Calculations on Zr₃As₂P [P3̄m1, No. 164] with r2SCAN yield a colour CIELAB (L*) of 70, a colour CIELAB (a*) of -1, a colour CIELAB (b*) of -3 and a colour CIELAB (C*) of 4.
With r2SCAN, we obtain for Sb-121 Mossbauer data on VSbO₂Cl [P2₁/m, No. 11] an isomer shift against InSb (Sb) of -5.29 mm/s, a quadrupole coupling (Sb) of 14.61 mm/s, a field gradient Vzz (Sb) of -33.3 ×10²¹ V/m² and a field gradient's asymmetry (Sb) of 0.66.
Calculations on Rh₂YB₂ [I4/mmm, No. 139] with r2SCAN yield a field gradient Vzz (Y) of -9.97 ×10²¹ V/m², a field gradient's asymmetry (Y) of 0.00, a field gradient Vzz (Rh) of 6.46 ×10²¹ V/m², a field gradient's asymmetry (Rh) of 0.00, a field gradient Vzz (B) of 0.82 ×10²¹ V/m² and a field gradient's asymmetry (B) of 0.00.
With r2SCAN, we obtain for UCd₂MgO₆ [P2₁/c, No. 14] a mean Bader basin volume (Mg) of 4.7 Å³, a mean Bader basin volume (Cd) of 14.2 Å³, a mean Bader basin volume (U) of 13.7 Å³ and a mean Bader basin volume (O) of 13.0 Å³.